DFT results

half-Heusler BiNiY, negative charge carriers (e⁻) / HSE06+SOC / thermopower at 600 K for a doping level of 1e+18 cm⁻³: -9 μV/K / thermopower at 600 K for a doping level of 1e+19 cm⁻³: -99 μV/K / thermopower at 600 K for a doping level of 1e+20 cm⁻³: -246 μV/K / thermopower at 600 K for a doping level of 1e+21 cm⁻³: -90 μV/K
InCdSbTe (space group R3m), 600 K / r2SCAN+rVV10 / phononic part of the thermal conductivity for heat flow along the crystallographic a axis: 2.3 W/mK / LTC along the b-axis: 2.3 W/mK / phonon thermal conductivity parallel to c: 2.2 W/mK
SnGa4Sb2Se (space group I-42m), p-type carriers / r2SCAN+SOC (remark: The undoped crystal's own electrons and holes change the coefficient by 10 μV/K or more up to 10¹⁹ per cm³ at 600 K and up to 10¹⁹ at 900 K, and the second set's often at heavier doping and lower temperature too. Those values, of which some even have their sign reversed, hang on the gap, and on giving electrons and holes the same relaxation time. r2SCAN usually makes a gap too narrow. HSE06 gives these bands a gap of 0.59 eV) / thermopower at 600 K for a doping level of 1e+18 cm⁻³: 3 μV/K / thermopower at 600 K for a doping level of 1e+19 cm⁻³: 315 μV/K / thermopower at 600 K for a doping level of 1e+20 cm⁻³: 170 μV/K / thermopower at 600 K for a doping level of 1e+21 cm⁻³: 74 μV/K
TeSO5 (space group P-1) / r2SCAN and r2SCAN+rVV10 / maximum polar-mode LO frequency ωLO: 1324 cm^-1
AlLa (space group Cmcm) / DFT-r2SCAN / phonon energy at 50% accumulation of the 77 K electrical resistivity: 11 meV
GaAl3N4 (space group Pm) / DFT-r2SCAN / largest thickness-shear coupling k²: 4.5 % / largest effective e31 of a substrate-clamped film: 0.87 C m⁻² / maximum thin-film energy harvesting figure of merit: 8.7 GPa
BiInPd2Zr2 (space group I-42d) / DFT-r2SCAN / Zr RMS displacement per axis at 298 K: 0.071 Å / Pd RMS displacement per axis at 298 K: 0.075 Å / In RMS displacement per axis at 298 K: 0.076 Å / Bi RMS displacement per axis at 298 K: 0.073 Å
CuRb2Br2Cl2 (space group Cmce) / r2SCAN+rVV10 / energy above hull (E_hull): 0.0 meV per atom / cohesive energy (E_coh): 3.16 eV atom⁻¹ / crystal density: 3.75 g/cm^3
Ti3La2O9 (space group C2/m), p-type carriers / HSE06+SOC / thermopower at 900 K for a doping level of 1e+18 cm⁻³: 816 μV/K / thermopower at 900 K for a doping level of 1e+19 cm⁻³: 617 μV/K / thermopower at 900 K for a doping level of 1e+20 cm⁻³: 419 μV/K / thermopower at 900 K for a doping level of 1e+21 cm⁻³: 222 μV/K
Mg2Cd2Te3Se (space group C2) / r2SCAN and r2SCAN+rVV10 / maximum Pockels coefficient r_max: 3.83 pm/V / maximum electro-optic figure of merit n³r: 54.1 pm/V / maximum n³r/ε with ε along the applied field: 6.29 pm/V
RuPS (space group P21/c), at 600 K / DFT-r2SCAN / third-order force as a percentage of the second-order force for classical thermal displacements: 14 / four-phonon percentage of the total scattering rate of heat-carrying phonons: 3 / coherences' conductivity κC as a percentage of total lattice thermal conductivity: 1
ordered Mg0.5Cd0.5Se0.5S0.5 (space group P3m1) / r2SCAN and r2SCAN+rVV10 / static εr: 7.8
Sr2As (space group I4/mmm) / r2SCAN+rVV10 / Sr RMS displacement per axis at 298 K: 0.126 Å / As RMS displacement per axis at 298 K: 0.107 Å
ε-NiIn (space group P6/mmm), at 300 K / DFT-r2SCAN / frequency below which phonons contribute 50% of κL: 80 cm^-1 / frequency below which phonons contribute 90% of κL: 164 cm^-1
inverse spinel Ga2CuO4 (space group Imma), 300 K / DFT-r2SCAN / frequency at 50% cumulative lattice thermal conductivity for 100 nm grains: 105 cm^-1 / frequency at 90% cumulative lattice thermal conductivity for 100 nm grains: 263 cm^-1
SnGa2Te (space group I-42d), p-type carriers / r2SCAN+SOC (remark: The undoped crystal's own electrons and holes change the coefficient by 10 μV/K or more up to 10¹⁹ per cm³ at 600 K and up to 10¹⁹ at 900 K, and the second set's often at heavier doping and lower temperature too. Those values, of which some even have their sign reversed, hang on the gap, and on giving electrons and holes the same relaxation time. r2SCAN usually makes a gap too narrow. HSE06 gives these bands a gap of 0.56 eV) / peak τ-scaled power factor σS²/τ at 300 K: 6.2 ×10¹⁰ W/(m K² s) / peak τ-scaled power factor σS²/τ at 600 K: 22 ×10¹⁰ W/(m K² s) / peak τ-scaled power factor σS²/τ at 900 K: 42 ×10¹⁰ W/(m K² s)
ordered BeTe0.5Se0.5 (space group I-42d), 600 K / DFT-r2SCAN / median MFP of heat-carrying phonons: 61 nm / median group velocity of heat-carrying phonons: 2.6 km/s / median relaxation time of heat-carrying phonons: 27 ps
GaSrSbO (space group P6_3mc) / r2SCAN+SOC / undoped thermopower S at 600 K with relaxation time inversely proportional to the DOS: 775 μV/K / undoped thermopower S at 900 K with relaxation time inversely proportional to the DOS: 486 μV/K
Sr2C3 (space group Fdd2) / DFT-r2SCAN / maximum polar-mode LO frequency ωLO: 1755 cm^-1
AlZr3 (space group Pm-3m) / DFT-r2SCAN / pressure coefficient of the highest-frequency mode: 4.4 cm-1/GPa / mode Grüneisen parameter of the highest-frequency phonon: 1.82 / minimum mode Grüneisen parameter for frequencies at or above 50 cm-1: 0.98 / bulk modulus: 102 GPa
K3Ag3As2 (space group R-3m), holes / HSE06+SOC / thermopower at 300 K for a doping level of 1e+18 cm⁻³: 455 μV/K / thermopower at 300 K for a doping level of 1e+19 cm⁻³: 264 μV/K / thermopower at 300 K for a doping level of 1e+20 cm⁻³: 124 μV/K / thermopower at 300 K for a doping level of 1e+21 cm⁻³: 83 μV/K
Ba3Si4 (space group P4_2/mnm), negative charge carriers (e⁻) / r2SCAN+SOC (remark: The undoped crystal's own electrons and holes change the coefficient by 10 μV/K or more up to 10¹⁹ per cm³ at 300 K, up to 10²⁰ at 600 K and up to 10²⁰ at 900 K, and the second set's often at heavier doping and lower temperature too. Those values hang on the gap, and on giving electrons and holes the same relaxation time. r2SCAN usually makes a gap too narrow. HSE06 gives these bands a gap of 0.33 eV) / peak τ-scaled power factor σS²/τ at 300 K: 13 ×10¹⁰ W/(m K² s) / peak τ-scaled power factor σS²/τ at 600 K: 27 ×10¹⁰ W/(m K² s) / peak τ-scaled power factor σS²/τ at 900 K: 36 ×10¹⁰ W/(m K² s)
Pb3O6S (space group Cmcm) / r2SCAN and r2SCAN+rVV10 (remark: has imaginary modes) / ε∞: 3.93 / optical refractive index: 1.98 / birefringence: 0.071 / reflectivity below the band gap: 0.108 / electronic polarizability: 20.6 Å³ per formula unit / maximum polar-mode LO frequency ωLO: 1167 cm^-1
MnCs2S2 (space group Ibam) / r2SCAN+rVV10 and HSE06 / maximum polar-mode LO frequency ωLO: 311 cm^-1